Crystal, Symmetry, Functional, r2SCAN λep at 0.1 e⁻/atom doping, "ω_log (r2SCAN, electron doping of 0.1 e/atom) [meV]", Superconducting Tc from an anisotropic r2SCAN calculation with 0.1 extra electrons/atom [K], r2SCAN superconducting Tc for n-type doping of 0.1 electrons/atom [K]
BiLi2Na, "Fm-3m, no. 225", r2SCAN meta-GGA, 0.45, 11.9, 1.3, 0.8
BaSr2O3, P-3m1, r2SCAN meta-GGA, 0.40, 17.4, 0.8, 0.8